Calculated properties

Ca3Al3NbSi2O14 (P321, no. 150) was studied in DFT (r2SCAN), where its largest principal value of the lattice thermal conductivity tensor at room temperature calculated with the r²SCAN functional equals 2.10 W m⁻¹ K⁻¹.
Within DFT (r2SCAN), the gallium aluminum nitride GaAl3N4 (Pm, no. 6) is found to have a largest principal value of the lattice thermal conductivity tensor at room temperature calculated with the r²SCAN functional of 174.74 W m⁻¹ K⁻¹.
Within DFT (r2SCAN), Zr3GeO8 (I-42m) is found to have a largest principal value of the lattice thermal conductivity tensor at room temperature calculated with the r²SCAN functional of 4.87 W m⁻¹ K⁻¹.
YScO3 (Pnma) was studied in DFT (r2SCAN), where its largest principal value of the lattice thermal conductivity tensor at room temperature calculated with the r²SCAN functional equals 3.72 W m⁻¹ K⁻¹.
the scandium oxide ScO2 (C2/m, no. 12) was studied in DFT (r2SCAN), where its largest principal value of the lattice thermal conductivity tensor at room temperature calculated with the r²SCAN functional equals 26.32 W m⁻¹ K⁻¹.
the strontium zirconium oxide Sr2Zr7O16 (R-3, no. 148) was studied in DFT (r2SCAN), where its largest principal value of the lattice thermal conductivity tensor at room temperature calculated with the r²SCAN functional equals 6.72 W m⁻¹ K⁻¹.
Ag2BeSiTe4 (I-4, no. 82) was studied in DFT (r2SCAN), where its largest principal value of the lattice thermal conductivity tensor at room temperature calculated with the r²SCAN functional equals 1.65 W m⁻¹ K⁻¹.
Sr3(BO3)2 (R-3c, no. 167) was studied in DFT (r2SCAN), where its largest principal value of the lattice thermal conductivity tensor at room temperature calculated with the r²SCAN functional equals 1.31 W m⁻¹ K⁻¹.
Within DFT (r2SCAN), ZnGa2GeN4 (I-42m, no. 121) is found to have a largest principal value of the lattice thermal conductivity tensor at room temperature calculated with the r²SCAN functional of 88.61 W m⁻¹ K⁻¹.
Within DFT (r2SCAN), Ca2BeSi2O7 (P-421m) is found to have a largest principal value of the lattice thermal conductivity tensor at room temperature calculated with the r²SCAN functional of 3.90 W m⁻¹ K⁻¹.
YBi(AsO4)2 (I-4m2) was studied in DFT (r2SCAN), where its largest principal value of the lattice thermal conductivity tensor at room temperature calculated with the r²SCAN functional equals 6.75 W m⁻¹ K⁻¹.
Within DFT (r2SCAN), LaAgOTe (P4/nmm, no. 129) is found to have a largest principal value of the lattice thermal conductivity tensor at room temperature calculated with the r²SCAN functional of 1.72 W m⁻¹ K⁻¹.